Calculations on the reaction AsH* → As* + H* (decomposition of an adsorbed fragment; the group's H moves to a surface Si atom that is two bonds from its site) bridging the two atoms of one dimer (Si and Si) on otherwise clean Si(001)-2×1 (2.36 nm² cell) with r2SCAN+rVV10 (remark: its electronic state is in doubt; the path was followed in a higher electronic state) yield a length of the new H-Si bond in the product of 1.49 Å.